[PBE+rVV10L] Na4Bi3SbSe8 [R-3m] (remark: doubtful: it includes the strain energy of another functional's geometry): alloy formation enthalpy from the Fd-3m parent compounds NaBiSe2 and NaSbSe2 = 0.814 meV atom⁻¹